When a single gas-phase pair of neutral Sc and Sr atoms (lowest electronic state found, spin-unrestricted) is calculated with scalar-relativistic ωB97M-V (remark: unlike r2SCAN's), the net number of unpaired spins at a separation of 0.8 Å is 1, the net number of unpaired spins at a separation of 2 Å is 1, the net number of unpaired spins at a separation of 2.6 Å is 3, the net number of unpaired spins at a separation of 2.8 Å is 3 and the net number of unpaired spins at a separation of 3 Å is 3.
We ran r2SCAN+rVV10 on Hf(OiPr)4 adsorbed on Ru(0001), with a quarter layer of O in hcp hollows (2×2) (coverage 0.57 per nm², intact) and found that its surface distortion energy is 0.40 eV, its adsorbate contribution to the deformation energy is 1.94 eV, its interaction energy of the deformed adsorbate and surface is -5.66 eV and its E_ads,nl (nonlocal dispersion part of the adsorption energy) is -1.58 eV.
We ran harmonic transition-state theory on RPBE//rev-vdW-DF2 on the dissociation of Al(N(CH3)2)(C2H5)* into Al(C2H5)* and N(CH3)2* on Al-terminated Al3Ta(110) and found that its log10 of the forward rate coefficient in s⁻¹ at 200 °C is 4.7, its log10 of the forward rate coefficient in s⁻¹ at 300 °C is 6.2, its log10 of the forward rate coefficient in s⁻¹ at 400 °C is 7.3 and its log10 of the site-normalized backward rate constant in s⁻¹ at unit coverages, 300 °C is 9.0.
We ran DD-r2SCAN on the F(O)–W(Hf) center in HfZrO4 (Pc) (an ordered alloy, in its lowest form at each charge) (remark: the supercell may bias an open shell's anisotropy; not checked against measurements) and found that its P_min (q = 0), lowest principal value of the elastic dipole tensor P_ij (P > 0 for expansion) is 2.8 eV, its middle principal value of the elastic dipole tensor P_ij at q = 0 (positive = expands the crystal) is 4.8 eV and its highest principal component of the elastic dipole tensor, P_max (charge state 0, positive for expansion of the host) is 7.1 eV.
When a free-standing (001) film of 4 cation layers cut from antipolar orthorhombic (Pbca) ZrO2 (indexed on a 10.1 × 5.3 × 5.1 Å cell, bare) is calculated with one-shot HSE06 on r2SCAN+rVV10 orbitals and geometries (remark: not checked against measurements; it may have no barrier to the lower form; only metastable; the k-mesh can miss a band edge), the mean IE of the two faces is 7.75 eV, the electron affinity χ (two-surface average) is 2.64 eV and the theoretical E_gap (counting any surface states) is 5.1 eV.
We ran ωB97X-D3(BJ) on gaseous Si(O)HMe⁺ (doublet, cation of: hydrido(methyl)oxosilicon) (remark: the ion is at best metastable) and found that its ZPE correction is 1.276 eV, its lowest normal-mode frequency (harmonic) is 74 cm-1 and its highest harmonic vibrational frequency is 3173 cm-1.
When gaseous SiCl(NCO) (name: chloro(isocyanato)silicon) is calculated with B2GP-PLYP-D3(BJ)//ωB97X-D3(BJ) (remark: not checked against measurements), the vertical IE is 9.75 eV, the adiabatic ionization energy is 9.25 eV, the vertical electron affinity is 0.91 eV, the electron affinity (adiabatic) is 1.20 eV and the VDE (anion) is 1.44 eV.
We ran ωB97M-V//ωB97X-D3(BJ) on the gas-phase dissociative electron attachment e⁻ + CF3COMe → CF3C(O)CH2⁻ + H (parent molecule: 1,1,1-trifluoroacetone) (remark: not checked against measurements) and found that its 0 K thermochemical limit for the reaction is 1.51 eV.
When the initial uptake of SiH2I2 after the inhibitor (dimethylamino)trimethylsilane (100 Pa; a layer with a one-molecule gap in each cell wherever it stays, which leaves SiOCH with none) on Si(100)-(2×1), with one H on each dimer atom versus methylated amorphous SiO2 (a model of SiOCH), with 2.8 Si-CH3 and 1.4 OH per nm² (precursor at 10 Pa) is calculated with transition-state theory on rev-vdW-DF2//r2SCAN+rVV10 (no better than guessing on published processes) (remark: this method missed its lab check on sticking probabilities; first steps on ideal surfaces, not a film's selectivity; one patch of a glass that a learned potential made; the limits are for a further step that takes 1 s or no time; the slab may have a lower form; this approach missed its lab check on selectivity; uptake on H-terminated Si is rough), the lower bound for the base-10 logarithm of the ratio of uptake rates on H-passivated Si versus SiOCH at 250 °C is -5.4, the lower bound for the base-10 logarithm of the ratio of uptake rates on H-passivated Si versus SiOCH at 400 °C is -3.8, the lower bound for the base-10 logarithm of the ratio of uptake rates on H-passivated Si versus SiOCH at 550 °C is -2.7, the upper bound on log₁₀[r_uptake(H-terminated Si)/r_uptake(SiOCH)] at T = 250 °C is -3.6, the upper bound on log₁₀[r_uptake(H-terminated Si)/r_uptake(SiOCH)] at T = 400 °C is -2.4 and the upper bound on log₁₀[r_uptake(H-terminated Si)/r_uptake(SiOCH)] at T = 550 °C is -1.6.
When an O atom (bonded to 4 Ga at 1.91 to 2.11 Å; 5.9 Å into the β-Ga2O3 from the interface) in a stack of a-Al2O3 on (-201)-oriented β-Ga2O3 is calculated with r2SCAN ΔSCF on HSE06 geometries (remark: atoms' shifts narrowly missed their lab check; one small model of the interface; the glass has partly ordered), the O 1s binding energy shift with respect to the average peak position within the β-Ga2O3 is 0.02 eV.
We ran rev-vdW-DF2//r2SCAN+rVV10 on the reaction MeSH → SMe* + H* (by S-H scission; MeSH = methanethiol) on amorphous HfO2 surface with an OH density of 6.7 nm⁻² (1.19 nm² cell) (remark: not checked against measurements; one patch of a glass that a learned potential made; other bonds change too) and found that its ΔE, separated reactants → adsorbed products, annealed surface is -0.55 eV.
When a substitutional vanadium impurity at the aluminum site in alpha-Al2O3 (R-3c) is calculated with r2SCAN meta-GGA, the distance between V and its nearest neighbor O in the +1 charge state is 1.82 Å, the vanadium displacement from the lattice site in the +1 charge state is 0.03 Å, the distance between V and its nearest neighbor O in the 0 charge state is 1.95 Å, the vanadium displacement from the lattice site in the 0 charge state is 0.02 Å, the distance between V and its nearest neighbor O in the -1 charge state is 2.03 Å and the vanadium displacement from the lattice site in the -1 charge state is 0.01 Å.
When a MoSi2(102) slab (I4/mmm) (outer planes as cut: Si/Si/Mo/Si at depths of 0.0/0.4/0.8/1.2 Å, axes: 3.2 × 3.2 × 7.9 Å) is calculated with r2SCAN+rVV10//rev-vdW-DF2 (remark: not checked against measurements), the workfunction is 5.2 eV. Experiment gives MoSi2 (I4/mmm) a work function of 4.73 eV.
When a single gas-phase pair of neutral He and Rh atoms (lowest electronic state found) is calculated with scalar-relativistic r2SCAN, the E(HOMO) at a distance of 1.3 Å is -4.43 eV, the E(HOMO) at a distance of 1.4 Å is -4.24 eV, the E(HOMO) at a distance of 1.5 Å is -4.08 eV, the E(HOMO) at a distance of 1.6 Å is -3.98 eV, the E(HOMO) at a distance of 1.8 Å is -3.96 eV and the E(HOMO) at a distance of 2 Å is -4.48 eV.
When the As(Si)–Zn(Si) center in diamond cubic Si (charge +1, spin 1, about C3v symmetry, nucleus: Si with 4 Si at 2.35 to 2.36 Å, 5.95 Å from the atom with the most spin, mean of 3 alike) is calculated with DD-PBE0 on HSE06 geometries (remark: the ground state is unsure; probably depends on the cell's size), the net unpaired spin inside the atomic Voronoi polyhedron is 0.022 electrons.
We ran optB88-vdW//rev-vdW-DF2 on Al(CH3)3 adsorbed on Al-terminated θ-CuAl2(001) precovered with 1.6 acac per nm² (1.83 nm² cell, acac: acetylacetonate) (remark: the same calculation in rev-vdW-DF2 missed its lab check on clean surfaces; the surface itself rearranges; the clean surface's cell may differ in width; it binds differently on the clean surface) and found that its adsorption energy penalty vs. the clean surface (positive = weaker binding) is -0.20 eV.
When a Ga atom (bonded to 4 O; 2.96 Å from the defect) at an O vacancy (charge +2; the missing O was bonded to 2 In and 2 Ga; nearest metals Ga at 2.0 Å, Ga at 2.3 Å, In at 2.5 Å, In at 2.5 Å and Ga at 3.0 Å) in InGaZnO4 (amorphous, quench rate = 3 K/ps) is calculated with r2SCAN meta-GGA (remark: such values missed their lab check; a learned potential made the glass), the ⁷¹Ga QCC (C_Q) is 15.6 MHz and the quadrupole asymmetry parameter η is 0.10.
When the HfHF⁺ + F + 2e⁻ channel in electron ionization of gaseous HfHF2 is calculated with PBE0-D3(BJ)//ωB97X-D3(BJ) (remark: not checked against measurements), the 0 K thermochemical limit for the reaction is 14.09 eV.
We ran PBE0-D3(BJ) on the gas-phase reaction Al(OMe)3 + H2O → Al(OH)(OMe)2 + MeOH and found that its absolute value of the TS imaginary frequency is 1006 cm-1, its length of the O-H bond being cleaved at the first-order saddle point is 1.203 Å, its length of the Al-O bond being cleaved at the first-order saddle point is 1.835 Å, its forming O-H bond length in the transition state is 1.242 Å and its forming Al-O bond length in the transition state is 1.864 Å.
When interstitial O in amorphous In-Ga-Zn oxide (In:Ga:Zn = 1:3:2) (at a site where it rests at charge 0 as a peroxide ion, with O bonded to Ga at 1.88 Å, Zn at 2.08 Å, and O bonded to Ga at 1.84 Å) is calculated with r2SCAN meta-GGA (remark: a learned potential made the glass; not checked against measurements, and a related check on crystals missed; one site in one model), the E(0/-2) - E_VBM is 0.52 eV.
When a Cl atom (bonded to S; one of 2 alike) of intact adsorbed SOCl2 on bare Rh(111) slab (coverage 1.01 per nm²) is calculated with RPBE ΔSCF on r2SCAN+rVV10 geometries (remark: not checked against measurements; at best metastable, as a reacted form is lower), the ΔE_B(Cl 2p3/2) relative to S-bonded Cl in SOCl2 gas with the surface's pre-adsorption work function added is -3.79 eV.
We ran a collision-limit estimate on ωB97M(2)//PBE0-D3(BJ) on the gas-phase reaction Pb(NMe2) → Pb + NMe2 (remark: not checked against measurements; spin-orbit coupling is treated only roughly) and found that its log₁₀ of the upper-bound high-pressure-limit rate coefficient in s⁻¹ at 200 °C is -0.3, its log₁₀ of the upper-bound high-pressure-limit rate coefficient in s⁻¹ at 300 °C is 2.5 and its log₁₀ of the upper-bound high-pressure-limit rate coefficient in s⁻¹ at 400 °C is 4.5.
When the gas-phase protolysis WH2Cp2 + CH3OH → WH(CH3O)Cp2 + H2 is calculated with PBE0-D3(BJ)//ωB97X-D3(BJ) (remark: the same calculation in ωB97M-V missed its lab check on activation energies), the ΔH‡ (298 K, singlet path, vs. separated reactants) is 218.3 kJ mol⁻¹.
We ran LAK on r2SCAN geometries on an H atom (of a hydroxyl; nearest O at 0.982 and 1.91 Å; its O has In at 2.24 Å (which has 6 O), In at 2.31 Å (5 O), In at 2.33 Å (6 O)) at interstitial H (charge -1; as a hydroxyl; nearest metals In at 2.4 Å, In at 2.6 Å, In at 2.6 Å, Ga at 2.7 Å and In at 3.0 Å) in amorphous In-Ga-Zn oxide (In:Ga:Zn = 5:1:3) (remark: such values missed their lab check, which had only other elements; a learned potential made the glass; the structure isn't a minimum in HSE06; it may ionize in a larger cell; metals trap two of the electrons, and in HSE06 such forms are almost never as stable as charge +1) and found that its ²H quadrupole coupling constant C_Q is 0.246 MHz and its quadrupole asymmetry parameter η is 0.03.
When the gas-phase dissociative ionization e⁻ + TaCl5(C2H4) → TaCl4(C2H4) + Cl⁺ + 2 e⁻ is calculated with B2GP-PLYP-D3(BJ)//ωB97X-D3(BJ) (remark: not checked against measurements), the 0 K thermochemical limit for the reaction is 16.45 eV.
We ran rev-vdW-DF2//r2SCAN+rVV10 on the removal of one surface atom as PdCl2(g) on Pd(110) + 18.7 Cl/nm² (adsorbed on the bare surface) (0.86 nm² cell) (remark: not checked against measurements; a rebuilt layer, which a real surface needn't reach; an upper bound; its electronic state is in doubt; r2SCAN+rVV10's magnetism here may be an artefact) and found that its ΔE_removal at the most favorable site found, with any ligands drawn from the surface is 3.97 eV.
When an F atom (in FN; bonded to N; accepting an H bond from O) of reacted NF3 (split into FNO (with O from the slab, with no bond to the surface) and 2 × F (on Si)) on amorphous SiO2 with 4.1 OH per nm² (coverage 0.69 per nm²) is calculated with r2SCAN on r2SCAN+rVV10 geometries (remark: one small patch, and a learned potential made the glass; the surface is metastable, as it has a lower form; other products may be lower), the atoms-in-molecules (AIM) charge on F in the ground state is -0.47 e.
When the F(O)–Va(Ga) center in β-Ga2O3 (C2/m) (in its lowest form at each charge) is calculated with HSE06 hybrid DFT (remark: the supercell may bias an open shell's anisotropy; not checked against measurements), the ∂E^f/∂ε_biax, (001) plane, tensile ε > 0, q = -1, E_F = VBM is 160 meV/% and the dE^f/dε under [100] uniaxial tension, charge state -1, E_F = E_V is 0 meV/%.
When the I1 stacking fault on (0001) in AlN (P63mc) (under 3% tensile strain along the plane's normal, counting the work against that constant stress, repeated every 49 Å) is calculated with r2SCAN meta-GGA (remark: not checked against measurements), the theoretical energy gap E_g of the pristine crystal (no fault) is 4.729 eV.
When the reaction HCl* + O* → OH* + Cl* on Ni/Si-terminated NiSi(010) (axes b < a < c) is calculated with RPBE//rev-vdW-DF2, the activation energy relative to the separately adsorbed reactants is 0.03 eV.
We ran r2SCAN meta-GGA on substitutional Ti on Ru sites at the Σ3 (112)[1-10] STGB in CsCl-structured RuAl (1.15 solute atoms per nm²) (remark: not checked against measurements) and found that its E_seg (best site, relative to the matching site in bulk RuAl, negative if bound) is -0.82 eV.
When the reaction Ru(tmm)(CO)3 → Ru(tmm)(CO)2* + CO (Ru(tmm)(CO)3 = tricarbonyl(trimethylenemethane)ruthenium) at a full inhibitor layer of butanethiol (bound by BuSH + OH* → C4H9S* + H2O; 2.7 per nm²), less one molecule per cell, on amorphous TiO2 surface with an OH density of 4.1 nm⁻² (1.46 nm² cell, gas at 10 Pa) is calculated with transition-state theory on optB88-vdW//r2SCAN+rVV10 (remark: not checked against measurements; from a constrained structure, not a true saddle; one patch of a glass that a learned potential made; with estimated vibrations), the lg(r_net / s⁻¹) per site, competing pathways excluded, T = 150 °C is -12.6, the lg(r_net / s⁻¹) per site, competing pathways excluded, T = 250 °C is -10.3 and the lg(r_net / s⁻¹) per site, competing pathways excluded, T = 350 °C is -8.8.